r2SCAN+rVV10 gives Y5Bi2Te4 (R-3m) a magnetization M of 0.0 μ_B/atom.
r²SCAN gives Mn4BBi2 (I4/mcm) a magnetization M of 2.0 μ_B/atom.
r2SCAN+rVV10 predicts that LaNb3W3MoS14 (P-6) has a magnetization M of 0.0 μ_B/atom.
r2SCAN+rVV10 predicts that In3Te4 (R-3m) has a magnetization M of 0.0 μ_B/atom.
r²SCAN predicts that MgGa3GeP5 (I-42d) has a magnetization M of 0.0 μ_B/atom.
r2SCAN+rVV10 gives BiIn2O3F3 (P2_12_12) a magnetization M of 0.0 μ_B/atom.
r2SCAN+U predicts that Cu2Ti5O11 (C2/m) has a magnetization M of 0.0 μ_B/atom.
r2SCAN+rVV10 gives Ba9La2S12 (C2/m) a magnetization M of 0.0 μ_B/atom.